Simulation summary

Within r2SCAN+rVV10, C8H14N4O4S2Zn (space group #15) is found to have an elastic constant (C46) of 9.5 GPa.